{"compound": "otherwise H-terminated Si(001)-(2×1) with rebonded SB steps", "system": "reaction GeH3C4H9(g) → GeH2C4H9* + H* (dissociative adsorption) at two neighbouring rebonded atoms at a step's foot (bare Si and bare Si), 4.73 nm² slab cell", "method": "r2SCAN+rVV10", "remark": "not checked against measurements", "binding energy before reaction (negative if bound) [eV]": -0.60, "energy of reaction, from isolated reactants to product [eV]": -2.82}
{"compound": "α-cristobalite SiO2(101) surface with a single-silanol density of 4.9 nm⁻²", "system": "reaction O-WF5* + BEt3 → O-WEtF4* + BEt2F (ligand swap with a co-reactant; following O-H* + WF6 → O-WF5* + HF; the grafted W is bonded to one O of the surface), 1.63 nm² slab cell", "method": "ωB97M-V//r2SCAN+rVV10", "remark": "not checked against measurements", "binding energy before reaction (negative if bound) [eV]": -0.61, "reaction energy ΔE, separated reactants → separated products [eV]": -0.05, "reaction energy at the most stable site found, from separated reactants to separated products [eV]": -0.13, "energy of the adsorbed products relative to the separated reactants, before desorption [eV]": -0.46, "energy needed to release the adsorbed product into the gas phase [eV]": 0.41}